- hexagonal lanthanum(III) oxide, substitutional Bi on the La site, charge +1, spin 1/2, about C3v symmetry, nucleus: La with 7 O at 2.35 to 2.71 Å, 2.48 Å from the atom with the most spin, mean of 6 alike: hybrid DFT (HSE06) (remark: this charge is never the stable one) spin-up minus spin-down electron count in the atom's Voronoi cell 0.001 electrons